Within r2SCAN meta-GGA, the (310) surface of W3Ni2N (P4132) (no spin) is found to have a surface energy γ of 2.77 J m-2.
antimony telluride iodide (SbTeI) (C2/m, #12) was studied in r2SCAN meta-GGA, where its calculated Kane parameter Ep for the transition across the lowest direct bandgap equals 1.23 eV.
The (311) surface of zinc aluminum selenide (ZnAl2Se4) (Fd-3m, #227) was studied in r2SCAN meta-GGA, where its surface energy γ equals 0.49 J m-2.
SmCo2Ge2 (I4/mmm, #139) was studied in GGA-PBEsol, where its ρ(300 K) for 8 nm × 8 nm wire equals 19.2 μΩ-cm.